Relaxed structures from a DFT study of C substituting for Si at the coincidence interface of Pnma NiSi(010) with two sheets of graphene

They can include metastable forms and reference structures, such as a clean host or a free molecule. Learned potentials proposed many of the starting structures, and made any amorphous part.

A slab (C85Ni65Si64), relaxed in r2SCAN+rVV10 with the first 58 atoms held:
214
Lattice="5.0979 5.5565 0 -10.1958 11.1131 0 0 0 31.92" pbc="T T F"
C -0.594 2.065 9.863
C 0.781 2.507 9.867
C -1.647 3.036 9.866
C 1.106 3.917 9.866
C -1.322 4.446 9.875
C 2.48 4.359 9.868
C 0.053 4.889 9.871
C -3.749 4.976 9.891
C -2.375 5.417 9.891
C 2.805 5.77 9.868
C -4.802 5.947 9.9
C 4.179 6.213 9.862
C 0.378 6.3 9.873
C 1.752 6.742 9.866
C -2.049 6.828 9.9
C -0.675 7.27 9.892
C -4.477 7.357 9.908
C -3.103 7.799 9.903
C -6.905 7.886 9.902
C 2.077 8.152 9.867
C -5.531 8.328 9.909
C -0.35 8.68 9.893
C -7.959 8.858 9.888
C 1.024 9.122 9.882
C -2.778 9.209 9.908
C -5.206 9.739 9.904
C -1.403 9.651 9.904
C -3.831 10.181 9.909
C -7.634 10.268 9.876
C -6.26 10.71 9.884
C -1.078 11.061 9.904
C -8.687 11.239 9.863
C -3.506 11.59 9.909
C -2.132 12.033 9.91
C -5.935 12.12 9.878
C -8.362 12.648 9.864
C -4.56 12.562 9.895
C -6.988 13.09 9.866
C -4.235 13.972 9.882
C -6.663 14.5 9.867
C -5.289 14.943 9.87
C -4.963 16.354 9.863
Si -2.741 3.088 13.341
Si 2.358 3.109 13.333
Si -0.199 5.089 13.341
Si -2.754 8.647 13.346
Si -7.851 8.66 13.332
Si -5.306 10.656 13.338
Si -0.206 10.655 13.345
Si -5.287 16.213 13.329
Ni 0.627 1.664 13.402
Ni -1.927 6.532 13.411
Ni 3.173 6.527 13.409
Ni -4.482 7.213 13.417
Ni 0.625 7.204 13.419
Ni -7.029 12.102 13.413
Ni -1.935 12.096 13.412
Ni -4.481 12.772 13.406
C 0.348 1.11 6.503
C -0.706 2.083 6.504
C 2.047 2.962 6.503
C -0.381 3.491 6.505
C 0.993 3.935 6.504
C -2.808 4.02 6.511
C -1.434 4.464 6.509
C 3.746 4.814 6.504
C -3.862 4.993 6.517
C 1.319 5.343 6.505
C 2.693 5.787 6.504
C -1.109 5.873 6.512
C 0.265 6.316 6.509
C -3.536 6.402 6.519
C -2.162 6.846 6.517
C -5.964 6.931 6.521
C 3.018 7.196 6.505
C -4.59 7.375 6.522
C 0.591 7.725 6.511
C -7.018 7.904 6.519
C 1.965 8.169 6.509
C -1.837 8.254 6.519
C -0.463 8.698 6.517
C -4.265 8.783 6.522
C -2.891 9.227 6.522
C -6.692 9.312 6.517
C -5.318 9.756 6.519
C -0.138 10.106 6.519
C -7.746 10.285 6.511
C -2.565 10.635 6.522
C -1.191 11.079 6.522
C -4.993 11.165 6.517
C -3.619 11.608 6.52
C -7.42 11.694 6.508
C -6.046 12.137 6.511
C -8.474 12.667 6.505
C -3.293 13.017 6.517
C -5.721 13.546 6.509
C -4.347 13.99 6.512
C -6.775 14.519 6.505
C -4.022 15.398 6.508
C -5.075 16.371 6.505
Si -0.929 2.233 14.945
Si -3.486 5.946 14.945
Si -6.045 7.804 14.947
Si -0.936 7.798 14.944
Si -3.491 11.515 14.949
Si -6.034 13.359 14.95
Ni 0.731 3.764 14.956
Ni -1.823 4.42 14.959
Ni 3.284 4.427 14.957
Si 1.619 5.945 14.951
Ni -4.38 9.329 14.954
Ni 0.727 9.321 14.956
Ni -6.929 9.987 14.958
Ni -1.831 9.984 14.956
Si -8.586 11.519 14.952
Ni -4.371 14.888 14.956
Ni 0.648 1.662 16.646
Si -2.767 3.155 16.606
Si 2.332 3.174 16.614
Si -0.218 5.019 16.609
Ni -1.902 6.529 16.633
Ni 3.202 6.528 16.641
Ni -4.461 7.217 16.631
Ni 0.647 7.21 16.639
Si -7.88 8.737 16.62
Si -2.779 8.72 16.604
Si -5.333 10.59 16.608
Si -0.232 10.583 16.603
Ni -1.91 12.096 16.643
Ni -4.459 12.782 16.643
Si -5.314 16.139 16.62
Ni -7.003 12.099 16.651
Si -0.948 2.244 18.299
Ni 0.74 3.751 18.285
Ni -1.816 4.426 18.273
Ni 3.288 4.438 18.301
Si -3.51 5.928 18.27
Si 1.605 5.936 18.289
Si -6.059 7.821 18.283
Si -0.959 7.811 18.274
Ni -4.375 9.321 18.275
Ni 0.731 9.309 18.274
Ni -6.922 10.003 18.301
Ni -1.828 9.993 18.278
Si -8.601 11.516 18.31
Si -3.514 11.503 18.287
Si -6.054 13.373 18.304
Ni -4.367 14.887 18.31
Si -2.763 3.157 19.934
Si -0.223 5.021 19.935
Ni -1.914 6.522 19.909
Ni -4.461 7.204 19.931
Ni 0.638 7.209 19.927
Si -2.784 8.702 19.92
Si -0.232 10.584 19.928
Ni -1.914 12.102 19.927
Ni 0.645 1.669 19.979
Si 2.333 3.186 19.979
Ni 3.193 6.539 19.97
Si -7.874 8.727 19.966
Si -5.317 10.592 19.954
Ni -7.002 12.112 19.974
Ni -4.463 12.779 19.951
Si -5.324 16.153 19.981
Ni -1.851 9.969 21.549
Ni 0.731 3.76 21.609
Ni -1.833 4.444 21.585
Si -3.5 5.958 21.624
Si 1.591 5.974 21.631
Si -6.016 7.818 21.593
Si -0.98 7.775 21.602
Ni -4.35 9.315 21.619
Ni 0.73 9.285 21.554
Ni -6.92 10.012 21.606
Si -3.513 11.509 21.628
Ni -4.377 14.891 21.628
Si -0.961 2.27 21.651
Ni 3.267 4.459 21.661
Si -8.596 11.542 21.676
Si -6.036 13.366 21.666
Si -0.249 5.073 23.216
Ni 0.61 7.248 23.241
Si -0.293 10.488 23.155
Ni -1.895 12.119 23.156
Si 2.271 3.186 23.333
Ni -1.969 6.589 23.278
Ni 3.188 6.637 23.323
Ni -4.458 7.137 23.344
Si -7.855 8.69 23.261
Si -2.792 8.716 23.331
Si -5.344 10.579 23.265
Ni -7.005 12.12 23.326
Ni -4.432 12.749 23.304
Si -5.324 16.188 23.303
Ni 0.625 1.665 23.392
Si -2.9 3.304 23.372
Ni -0.892 8.718 24.654
Ni 0.714 3.887 24.837
Ni 3.278 4.523 24.78
Ni -4.305 14.885 24.792
Si -1.041 2.479 24.899
Ni -1.8 4.621 24.873
Ni -4.366 9.352 24.885
Ni -6.89 9.878 24.855
Si -3.803 5.546 24.998
Si 1.659 6.007 24.971
Si -6.055 7.795 25.001
C -2.43 9.712 25.031
Si -8.555 11.401 24.978
Si -6.13 13.602 24.952
Si -3.222 11.466 25.104
Ni -0.994 11.093 25.243
Si -0.595 6.547 25.315
Ni -5.368 11.629 25.341

A slab (C85Ni65Si64), relaxed in r2SCAN+rVV10 with the first 58 atoms held:
214
Lattice="5.0979 5.5565 0 -10.1958 11.1131 0 0 0 31.92" pbc="T T F"
C -0.594 2.065 9.863
C 0.781 2.507 9.867
C -1.647 3.036 9.866
C 1.106 3.917 9.866
C -1.322 4.446 9.875
C 2.48 4.359 9.868
C 0.053 4.889 9.871
C -3.749 4.976 9.891
C -2.375 5.417 9.891
C 2.805 5.77 9.868
C -4.802 5.947 9.9
C 4.179 6.213 9.862
C 0.378 6.3 9.873
C 1.752 6.742 9.866
C -2.049 6.828 9.9
C -0.675 7.27 9.892
C -4.477 7.357 9.908
C -3.103 7.799 9.903
C -6.905 7.886 9.902
C 2.077 8.152 9.867
C -5.531 8.328 9.909
C -0.35 8.68 9.893
C -7.959 8.858 9.888
C 1.024 9.122 9.882
C -2.778 9.209 9.908
C -5.206 9.739 9.904
C -1.403 9.651 9.904
C -3.831 10.181 9.909
C -7.634 10.268 9.876
C -6.26 10.71 9.884
C -1.078 11.061 9.904
C -8.687 11.239 9.863
C -3.506 11.59 9.909
C -2.132 12.033 9.91
C -5.935 12.12 9.878
C -8.362 12.648 9.864
C -4.56 12.562 9.895
C -6.988 13.09 9.866
C -4.235 13.972 9.882
C -6.663 14.5 9.867
C -5.289 14.943 9.87
C -4.963 16.354 9.863
Si -2.741 3.088 13.341
Si 2.358 3.109 13.333
Si -0.199 5.089 13.341
Si -2.754 8.647 13.346
Si -7.851 8.66 13.332
Si -5.306 10.656 13.338
Si -0.206 10.655 13.345
Si -5.287 16.213 13.329
Ni 0.627 1.664 13.402
Ni -1.927 6.532 13.411
Ni 3.173 6.527 13.409
Ni -4.482 7.213 13.417
Ni 0.625 7.204 13.419
Ni -7.029 12.102 13.413
Ni -1.935 12.096 13.412
Ni -4.481 12.772 13.406
C 0.47 1.042 6.505
C -0.583 2.015 6.505
C 2.17 2.894 6.505
C -0.258 3.423 6.506
C 1.116 3.867 6.505
C -2.685 3.952 6.512
C -1.311 4.396 6.51
C 3.869 4.746 6.505
C -3.739 4.925 6.518
C 1.442 5.275 6.506
C 2.816 5.719 6.505
C -0.986 5.804 6.512
C 0.388 6.248 6.51
C -3.414 6.334 6.52
C -2.039 6.777 6.518
C -5.841 6.863 6.523
C 3.141 7.127 6.506
C -4.467 7.307 6.523
C 0.713 7.657 6.512
C -6.895 7.836 6.522
C 2.087 8.101 6.51
C -1.714 8.186 6.52
C -0.34 8.63 6.518
C -4.142 8.715 6.524
C -6.569 9.244 6.519
C -2.768 9.159 6.524
C -5.195 9.688 6.522
C -0.015 10.038 6.52
C -7.623 10.217 6.514
C -2.443 10.567 6.524
C -1.068 11.011 6.523
C -4.87 11.096 6.52
C -3.496 11.54 6.522
C -7.298 11.626 6.511
C -5.924 12.069 6.514
C -8.351 12.599 6.507
C -3.171 12.948 6.519
C -5.598 13.478 6.511
C -4.224 13.922 6.514
C -6.652 14.451 6.507
C -3.899 15.33 6.511
C -4.953 16.303 6.507
Si -0.931 2.232 14.947
Si -3.485 5.947 14.946
Si -6.043 7.805 14.944
Si -0.938 7.799 14.944
Si -3.491 11.515 14.949
Ni 0.728 3.764 14.957
Ni -1.824 4.42 14.961
Ni 3.281 4.427 14.959
Si 1.618 5.945 14.951
Ni -4.379 9.329 14.951
Ni 0.727 9.321 14.952
Ni -6.926 9.988 14.957
Ni -1.831 9.984 14.955
Si -8.586 11.519 14.951
Si -6.032 13.358 14.95
Ni -4.371 14.888 14.955
Ni 0.645 1.662 16.649
Si -2.776 3.16 16.609
Si 2.325 3.173 16.615
Si -0.223 5.02 16.612
Ni -1.905 6.532 16.638
Ni 3.197 6.529 16.643
Ni -4.459 7.217 16.632
Ni 0.642 7.213 16.636
Si -7.872 8.731 16.614
Si -2.779 8.723 16.603
Si -5.324 10.586 16.611
Si -0.228 10.58 16.604
Ni -7 12.096 16.646
Ni -1.904 12.094 16.637
Ni -4.454 12.778 16.646
Si -5.318 16.139 16.616
Si -0.961 2.251 18.295
Ni 0.73 3.755 18.294
Ni -1.827 4.43 18.277
Ni 3.279 4.44 18.294
Si -3.519 5.935 18.276
Si 1.59 5.938 18.286
Si -6.052 7.811 18.29
Si -0.964 7.819 18.276
Ni -4.364 9.317 18.283
Ni 0.725 9.316 18.289
Ni -6.913 9.996 18.291
Ni -1.82 9.995 18.278
Si -8.6 11.502 18.3
Si -3.498 11.499 18.289
Si -6.053 13.375 18.291
Ni -4.364 14.878 18.298
Si -2.782 3.163 19.945
Si -0.232 5.032 19.939
Ni -1.921 6.529 19.906
Ni -4.45 7.216 19.939
Ni 0.626 7.214 19.933
Ni -6.994 12.099 19.946
Ni -4.45 12.772 19.938
Ni 0.636 1.665 19.955
Si 2.332 3.168 19.957
Ni 3.174 6.54 19.956
Si -7.862 8.727 19.956
Si -2.776 8.738 19.958
Si -5.305 10.578 19.959
Si -0.238 10.585 19.957
Ni -1.904 12.096 19.957
Si -5.333 16.154 19.955
Si -0.976 2.245 21.634
Ni 0.722 3.753 21.585
Ni -1.839 4.439 21.585
Ni 3.253 4.457 21.622
Si -3.493 6.002 21.65
Si 1.562 5.972 21.645
Si -5.998 7.837 21.61
Si -0.995 7.785 21.581
Ni -4.337 9.325 21.626
Ni 0.717 9.305 21.585
Ni -6.917 10.019 21.596
Si -8.596 11.517 21.629
Si -3.497 11.517 21.636
Si -6.036 13.363 21.63
Ni -4.379 14.887 21.587
Ni -1.835 9.957 21.669
Si -5.332 10.642 23.22
Si -0.248 10.65 23.166
Ni -1.911 12.151 23.179
Ni 0.622 1.641 23.274
Si -2.796 3.204 23.305
Si 2.312 3.156 23.277
Si -0.247 4.967 23.264
Ni -1.915 6.505 23.261
Ni 3.146 6.584 23.321
Ni 0.547 7.211 23.3
Si -7.876 8.742 23.263
Ni -7.007 12.133 23.299
Ni -4.442 12.815 23.251
Si -5.347 16.158 23.274
Ni -4.389 7.255 23.384
Si -2.558 8.761 23.608
C -0.991 8.123 24.49
Ni 0.567 9.248 24.668
Ni -4.382 9.394 24.747
Ni 0.765 3.703 24.796
Ni 3.265 4.49 24.789
Ni -6.907 10.021 24.822
Ni -4.326 14.909 24.803
Si -0.998 2.339 24.931
Ni -1.785 4.51 24.91
Si -8.638 11.457 24.916
Si -3.598 5.761 25.025
Si 1.53 5.863 24.991
Si -6.122 7.964 24.954
Si -3 11.2 25.045
Si -6.11 13.565 24.97
Ni -0.737 11.407 25.248
Ni -5.152 11.646 25.28
Si -0.722 6.559 25.446

A slab (C85Ni65Si64), relaxed in r2SCAN+rVV10 with the first 58 atoms held:
214
Lattice="5.0979 5.5565 0 -10.1958 11.1131 0 0 0 31.92" pbc="T T F"
C -0.594 2.065 9.863
C 0.781 2.507 9.867
C -1.647 3.036 9.866
C 1.106 3.917 9.866
C -1.322 4.446 9.875
C 2.48 4.359 9.868
C 0.053 4.889 9.871
C -3.749 4.976 9.891
C -2.375 5.417 9.891
C 2.805 5.77 9.868
C -4.802 5.947 9.9
C 4.179 6.213 9.862
C 0.378 6.3 9.873
C 1.752 6.742 9.866
C -2.049 6.828 9.9
C -0.675 7.27 9.892
C -4.477 7.357 9.908
C -3.103 7.799 9.903
C -6.905 7.886 9.902
C 2.077 8.152 9.867
C -5.531 8.328 9.909
C -0.35 8.68 9.893
C -7.959 8.858 9.888
C 1.024 9.122 9.882
C -2.778 9.209 9.908
C -5.206 9.739 9.904
C -1.403 9.651 9.904
C -3.831 10.181 9.909
C -7.634 10.268 9.876
C -6.26 10.71 9.884
C -1.078 11.061 9.904
C -8.687 11.239 9.863
C -3.506 11.59 9.909
C -2.132 12.033 9.91
C -5.935 12.12 9.878
C -8.362 12.648 9.864
C -4.56 12.562 9.895
C -6.988 13.09 9.866
C -4.235 13.972 9.882
C -6.663 14.5 9.867
C -5.289 14.943 9.87
C -4.963 16.354 9.863
Si -2.741 3.088 13.341
Si 2.358 3.109 13.333
Si -0.199 5.089 13.341
Si -2.754 8.647 13.346
Si -7.851 8.66 13.332
Si -5.306 10.656 13.338
Si -0.206 10.655 13.345
Si -5.287 16.213 13.329
Ni 0.627 1.664 13.402
Ni -1.927 6.532 13.411
Ni 3.173 6.527 13.409
Ni -4.482 7.213 13.417
Ni 0.625 7.204 13.419
Ni -7.029 12.102 13.413
Ni -1.935 12.096 13.412
Ni -4.481 12.772 13.406
C 0.428 1.038 6.505
C -0.625 2.011 6.505
C 2.127 2.89 6.505
C -0.3 3.419 6.506
C -2.728 3.949 6.512
C 1.074 3.863 6.505
C -1.354 4.392 6.51
C 3.827 4.742 6.505
C -3.781 4.921 6.518
C 1.399 5.271 6.506
C 2.773 5.715 6.505
C -1.028 5.801 6.513
C 0.346 6.245 6.51
C -3.456 6.33 6.52
C -2.082 6.774 6.518
C -5.883 6.859 6.523
C 3.099 7.124 6.506
C -4.509 7.303 6.523
C 0.671 7.653 6.512
C -6.937 7.832 6.522
C 2.045 8.097 6.51
C -1.757 8.182 6.52
C -0.383 8.626 6.518
C -4.184 8.711 6.524
C -6.612 9.24 6.519
C -2.81 9.155 6.524
C -5.238 9.684 6.522
C -0.057 10.034 6.52
C -7.665 10.213 6.514
C -2.485 10.563 6.524
C -1.111 11.007 6.523
C -4.912 11.093 6.519
C -3.538 11.536 6.522
C -7.34 11.622 6.511
C -5.966 12.066 6.514
C -8.394 12.595 6.507
C -3.213 12.945 6.519
C -5.641 13.474 6.511
C -4.267 13.918 6.514
C -6.694 14.447 6.507
C -3.941 15.326 6.511
C -4.995 16.299 6.507
Si -0.93 2.234 14.945
Si -3.485 5.949 14.948
Si -6.042 7.804 14.945
Si -0.936 7.798 14.946
Si -8.586 11.516 14.949
Si -3.494 11.513 14.948
Si -6.033 13.358 14.95
Ni 0.73 3.764 14.957
Ni -1.823 4.421 14.962
Ni 3.282 4.427 14.958
Si 1.618 5.946 14.952
Ni -4.38 9.329 14.952
Ni 0.728 9.322 14.954
Ni -6.926 9.986 14.957
Ni -1.831 9.983 14.954
Ni -4.371 14.885 14.956
Ni 0.647 1.66 16.643
Si -2.771 3.159 16.611
Si 2.33 3.169 16.612
Si -0.22 5.021 16.612
Ni -1.903 6.531 16.64
Ni 3.201 6.529 16.641
Ni -4.46 7.217 16.635
Ni 0.646 7.212 16.641
Si -7.877 8.73 16.613
Si -2.783 8.722 16.603
Si -5.329 10.581 16.615
Si -0.227 10.583 16.602
Ni -7.003 12.094 16.645
Ni -1.908 12.094 16.632
Ni -4.458 12.776 16.646
Si -5.316 16.139 16.615
Si -0.946 2.245 18.293
Ni 0.739 3.751 18.288
Ni -1.817 4.428 18.279
Ni 3.286 4.434 18.295
Si -3.513 5.935 18.279
Si 1.601 5.935 18.288
Si -6.06 7.813 18.288
Si -0.96 7.824 18.273
Ni -4.372 9.319 18.291
Ni 0.73 9.315 18.285
Ni -6.926 9.996 18.294
Ni -1.824 9.998 18.265
Si -8.605 11.504 18.302
Si -3.506 11.5 18.289
Si -6.06 13.369 18.298
Ni -4.37 14.878 18.296
Si -2.764 3.141 19.929
Si -0.213 5.026 19.936
Ni -1.903 6.533 19.901
Ni -4.453 7.222 19.931
Ni 0.631 7.209 19.931
Si -2.764 8.735 19.949
Si -5.328 10.59 19.948
Si -0.25 10.591 19.934
Ni -1.918 12.098 19.947
Ni -4.464 12.777 19.94
Ni 0.646 1.655 19.968
Si 2.33 3.174 19.97
Ni 3.197 6.528 19.953
Si -7.884 8.728 19.962
Ni -7.008 12.102 19.967
Si -5.322 16.134 19.977
Ni -1.819 4.433 21.549
Ni 0.721 9.301 21.54
Ni 0.731 3.753 21.604
Si -3.474 5.966 21.582
Si 1.603 5.954 21.61
Si -6.022 7.83 21.598
Si -1.022 7.806 21.614
Ni -4.36 9.332 21.571
Ni -6.939 10.005 21.604
Ni -1.84 9.969 21.649
Si -3.512 11.507 21.628
Ni -4.387 14.883 21.639
Si -0.946 2.227 21.652
Ni 3.264 4.443 21.652
Si -8.613 11.522 21.671
Si -6.037 13.356 21.654
Si -0.22 10.629 23.126
Si -2.779 3.226 23.247
Si -0.267 5.045 23.236
Ni 0.619 7.245 23.179
Si -5.36 10.592 23.212
Ni -1.893 12.096 23.185
Si 2.285 3.155 23.318
Ni -1.948 6.525 23.262
Ni 3.149 6.598 23.348
Ni -4.374 7.258 23.257
Si -7.852 8.67 23.279
Ni -7.007 12.112 23.308
Ni -4.442 12.766 23.281
Si -5.363 16.154 23.337
Ni 0.63 1.626 23.377
Si -2.543 8.786 23.619
Ni -4.449 9.33 24.726
Ni 0.672 9.299 24.687
Ni 0.699 3.802 24.789
Ni 3.199 4.519 24.807
Ni -1.851 4.554 24.844
Ni -4.319 14.853 24.802
Si -1.034 2.417 24.913
Ni -6.887 9.829 24.88
Si -3.175 11.219 24.95
Si -8.536 11.354 24.93
Si -3.689 5.879 24.977
Si 1.415 5.947 24.979
Si -6.013 7.707 24.997
C -1.186 9.036 24.975
Si -6.148 13.585 24.976
Si -0.72 7.212 25.14
Ni -0.94 10.995 25.32
Ni -5.312 11.605 25.281

A slab (C85Ni65Si64), relaxed in r2SCAN+rVV10 with the first 58 atoms held:
214
Lattice="5.0979 5.5565 0 -10.1958 11.1131 0 0 0 31.92" pbc="T T F"
C -0.594 2.065 9.863
C 0.781 2.507 9.867
C -1.647 3.036 9.866
C 1.106 3.917 9.866
C -1.322 4.446 9.875
C 2.48 4.359 9.868
C 0.053 4.889 9.871
C -3.749 4.976 9.891
C -2.375 5.417 9.891
C 2.805 5.77 9.868
C -4.802 5.947 9.9
C 4.179 6.213 9.862
C 0.378 6.3 9.873
C 1.752 6.742 9.866
C -2.049 6.828 9.9
C -0.675 7.27 9.892
C -4.477 7.357 9.908
C -3.103 7.799 9.903
C -6.905 7.886 9.902
C 2.077 8.152 9.867
C -5.531 8.328 9.909
C -0.35 8.68 9.893
C -7.959 8.858 9.888
C 1.024 9.122 9.882
C -2.778 9.209 9.908
C -5.206 9.739 9.904
C -1.403 9.651 9.904
C -3.831 10.181 9.909
C -7.634 10.268 9.876
C -6.26 10.71 9.884
C -1.078 11.061 9.904
C -8.687 11.239 9.863
C -3.506 11.59 9.909
C -2.132 12.033 9.91
C -5.935 12.12 9.878
C -8.362 12.648 9.864
C -4.56 12.562 9.895
C -6.988 13.09 9.866
C -4.235 13.972 9.882
C -6.663 14.5 9.867
C -5.289 14.943 9.87
C -4.963 16.354 9.863
Si -2.741 3.088 13.341
Si 2.358 3.109 13.333
Si -0.199 5.089 13.341
Si -2.754 8.647 13.346
Si -7.851 8.66 13.332
Si -5.306 10.656 13.338
Si -0.206 10.655 13.345
Si -5.287 16.213 13.329
Ni 0.627 1.664 13.402
Ni -1.927 6.532 13.411
Ni 3.173 6.527 13.409
Ni -4.482 7.213 13.417
Ni 0.625 7.204 13.419
Ni -7.029 12.102 13.413
Ni -1.935 12.096 13.412
Ni -4.481 12.772 13.406
C 0.379 1.056 6.505
C -0.675 2.029 6.505
C 2.079 2.908 6.505
C -0.349 3.437 6.506
C 1.025 3.881 6.505
C -2.777 3.966 6.512
C -1.403 4.41 6.51
C 3.778 4.76 6.505
C -3.83 4.939 6.518
C 1.35 5.289 6.506
C 2.724 5.733 6.505
C -1.077 5.819 6.513
C -3.505 6.348 6.52
C 0.297 6.262 6.51
C -2.131 6.792 6.518
C -5.933 6.877 6.523
C 3.05 7.142 6.506
C -4.559 7.321 6.523
C 0.622 7.671 6.512
C -6.986 7.85 6.521
C 1.996 8.115 6.51
C -1.806 8.2 6.52
C -0.432 8.644 6.518
C -4.233 8.729 6.523
C -2.859 9.173 6.523
C -6.661 9.258 6.518
C -5.287 9.702 6.521
C -0.106 10.052 6.52
C -7.714 10.231 6.513
C -2.534 10.581 6.523
C -1.16 11.025 6.523
C -4.961 11.111 6.519
C -7.389 11.64 6.51
C -3.588 11.554 6.521
C -6.015 12.084 6.513
C -8.443 12.613 6.506
C -3.262 12.963 6.519
C -5.69 13.492 6.51
C -4.316 13.936 6.513
C -6.743 14.465 6.506
C -3.99 15.344 6.51
C -5.044 16.317 6.506
Si -0.932 2.232 14.946
Si -3.485 5.944 14.945
Si -6.042 7.804 14.946
Si -0.935 7.795 14.945
Si -3.489 11.516 14.949
Si -6.034 13.362 14.949
Ni 0.729 3.763 14.954
Ni -1.823 4.417 14.962
Ni 3.282 4.428 14.961
Si 1.617 5.944 14.951
Ni -4.378 9.329 14.953
Ni 0.728 9.319 14.953
Ni -6.929 9.989 14.957
Ni -1.829 9.982 14.956
Si -8.588 11.521 14.951
Ni -4.373 14.89 14.956
Ni 0.641 1.667 16.644
Si -2.77 3.154 16.611
Si 2.321 3.179 16.616
Si -0.22 5.01 16.617
Ni -1.9 6.522 16.632
Ni 3.196 6.528 16.647
Ni -4.456 7.212 16.635
Ni 0.645 7.204 16.64
Si -7.88 8.735 16.613
Si -2.772 8.711 16.599
Si -5.327 10.595 16.602
Si -0.226 10.577 16.604
Ni -7.005 12.103 16.645
Ni -1.904 12.094 16.639
Ni -4.458 12.784 16.644
Si -5.317 16.142 16.621
Si -0.951 2.24 18.308
Ni 0.729 3.753 18.308
Ni -1.819 4.419 18.289
Ni 3.279 4.443 18.3
Si -3.505 5.92 18.272
Si 1.592 5.938 18.3
Si -6.054 7.833 18.27
Si -0.956 7.792 18.285
Ni -4.364 9.322 18.267
Ni 0.73 9.298 18.28
Ni -6.921 10.01 18.277
Ni -1.82 9.982 18.27
Si -8.611 11.522 18.306
Si -3.504 11.499 18.279
Si -6.054 13.385 18.291
Ni -4.366 14.893 18.308
Ni -1.923 6.51 19.935
Ni -4.462 7.199 19.921
Si -2.783 8.692 19.917
Si -5.319 10.598 19.936
Si -0.228 10.569 19.933
Ni -7.005 12.108 19.938
Ni -1.895 12.104 19.902
Ni -4.446 12.791 19.928
Ni 0.636 1.666 19.996
Si -2.779 3.156 19.96
Si 2.321 3.178 19.972
Si -0.239 5.008 19.972
Ni 3.186 6.538 19.975
Ni 0.631 7.198 19.952
Si -7.852 8.752 19.96
Si -5.326 16.16 19.973
Ni -1.845 9.961 21.548
Ni 0.717 3.744 21.633
Ni -1.854 4.415 21.634
Ni 3.257 4.443 21.646
Si -3.535 5.93 21.625
Si 1.601 5.963 21.645
Si -6.024 7.844 21.568
Si -0.995 7.768 21.622
Ni -4.355 9.328 21.6
Ni 0.707 9.281 21.598
Ni -6.885 10.04 21.626
Si -3.464 11.51 21.57
Si -6.046 13.363 21.609
Ni -4.362 14.904 21.59
Si -0.979 2.229 21.695
Si -8.564 11.536 21.675
Ni -4.381 12.801 23.106
Si -0.389 10.511 23.192
Ni -1.894 12.183 23.164
Si 2.339 3.105 23.311
Si -0.236 5.055 23.255
Ni -1.983 6.522 23.285
Ni -4.483 7.162 23.319
Ni 0.605 7.231 23.251
Si -2.8 8.696 23.268
Si -7.834 8.767 23.299
Si -5.233 10.652 23.29
Si -5.368 16.142 23.285
Ni 0.641 1.602 23.376
Si -2.868 3.258 23.412
Ni 3.153 6.577 23.405
Ni -6.952 12.157 23.361
C -6.121 13.672 24.727
Ni -4.507 14.655 24.747
Ni 0.762 3.754 24.765
Ni 3.307 4.301 24.832
Ni 0.369 9.216 24.825
Ni -6.808 10.028 24.831
Si -1.004 2.435 24.907
Ni -1.732 4.619 24.909
Si -3.658 5.711 24.938
Ni -4.2 9.502 24.917
Si -8.64 11.248 24.884
Si 1.529 5.847 24.991
Si -5.976 7.987 24.999
Si -3.161 11.621 25.062
Si -0.673 7 25.223
Ni -5.336 12.084 25.218
Ni -0.833 11.354 25.284
Si -1.882 9.311 25.45
